Computed values

* KNaNp2Br8 (P-1): r2SCAN+rVV10 shifted to the HSE06 gap refractive index at 589 nm in a direction 34° from the a axis 1.76, refractive index for 589 nm light polarised at an angle of 43° to the b-axis 1.83, refractive index at 589 nm at 23° to the c axis 1.89
* monoclinic RbUO₃I (P2₁/m): r2SCAN+rVV10 shifted to the HSE06 gap refractive index at 589 nm in a direction 15° from the a axis 1.97, refractive index at 589 nm at 27° to the c axis 2.19, n (E ∥ b, λ = 589 nm) 2.26